Calculated properties

PBEsol on r2SCAN geometries run on substitutional Ta on the Zr site in amorphous Cu50Zr50, sample mean, one value per site (remark: not checked against measurements; a learned potential made the glass; only 1 site gave a value; sites were chosen for an easy hop of the host's atom) finished: binding energy to a neighbouring Zr vacancy (positive if they attract) = -0.42 eV, barrier to hop into a neighbouring Zr vacancy = 0.56 eV
RPBE on r2SCAN geometries run on Na on Zr's site in amorphous ZrB2, mean over sites (remark: not checked against measurements; a learned potential made the glass; sites were chosen for an easy hop of the host's atom) finished: binding energy to a neighbouring Zr vacancy (positive if they attract) = 0.19 eV, barrier to hop into a neighbouring Zr vacancy = 0.42 eV, activation energy of the vacancy hop relative to Zr's own (barrier difference less binding) = -1.25 eV